DFT results

Task: estimate the r²SCAN+D3(BJ)-ATM result for Ba2V3O9 (P21).
Answer: magnetic moment 0.07 μB/atom

Task: estimate the HSE06 result for Zn₄STe₃ (Amm2, #38).
Answer: calculated minimum direct energy gap 1.478 eV

Q: What does HISS give for Ba₂Ni (R3̄m, #166)?
A: The density of states within about 0.4 eV of the Fermi energy is 0.541 states/eV per atom.

Task: estimate the vdW-DF2 result for SrYGa4 (F-43m).
Answer: calculated band gap Eg 0.00 eV

Q: What does PBEsol give for CdCrF₆ (R3̄, #148) (with the lattice vectors of ZnCrF₆)?
A: The lowest zone-centre optic mode frequency (negative when imaginary) is 115.8 cm⁻¹.

Task: estimate the PBEsol result for RuAsP (Pmn2₁, #31) (+1% biaxial strain parallel to (001)).
Answer: average volume per atom 15.7 Å3/atom

Task: estimate the PBEsol result for SrAg₂SnGe (Imm2, #44).
Answer: ΘD (elastic) 247.7 K

Task: estimate the r²SCAN result for tetragonal AgGaS₂ ([001] axis strained uniaxially by -1.5%).
Answer: total energy per atom referenced to zero strain 0.477 meV/atom and tension-positive uniaxial stress -0.472 GPa

Q: What does rigid-ion Morse (force field) give for Ba₂SrO₃ (P3̄m1, #164) (remark: without LO-TO splitting)?
A: The highest-frequency Γ mode without LO–TO splitting is 437 cm⁻¹.

Q: What does PBEsol give for Ga₃In₂P₄Sb (Cm, #8)?
A: The electron effective mass is 0.06 m0.

Task: estimate the vdW-DF2 result for ZrVW (P4/nmm, #129) (with the lattice vectors of TiVW).
Answer: density of states within about 0.2 eV of the Fermi energy 1.220 states/eV per atom

Task: estimate the N12 result for AgCdIrH₆ (F4̄3m, #216).
Answer: electron effective mass 0.60 m0